formula	system	method	length of the new Si-Ge bond in the product [Å]	length of the new H-Si bond in the product [Å]
H-covered Si(110) surface, apart from the reacting sites	reaction SiH3CH3(g) → SiH2CH3* + H* (dissociative adsorption; SiH2CH3 goes to the Ge atom and H to the Si atom) at two bonded surface atoms (bare Si and bare Ge), 1.25 nm² cell	r2SCAN+rVV10	2.39	1.50